DFT results

Within r2SCAN, neutral As on the Sb site (As_Sb) (site 1 of 5) in In2Al4AsSb5 in P1, triclinic (24-atom cell, from the pure elements) is found to have a formation energy of -0.43 eV.
Within r2SCAN, neutral Zn on the Ti site (Zn_Ti) (site 2 of 5) in Ti12ZnGa3 in P4/mmm, tetragonal (32-atom cell, from the pure elements) is found to have a formation energy of -0.05 eV.
Neutral Y on the Zn site (Y_Zn) in YRuZn4 in F-43m, cubic (24-atom cell, from the pure elements) was studied in PBEsol, where its formation energy equals 1.75 eV.
A neutral Co vacancy in RuCoGaSi in F-43m (32-atom cell, from the pure elements) was studied in HSE06 (remark: doubtful: it includes the strain energy of another functional's geometry), where its formation energy equals 0.38 eV.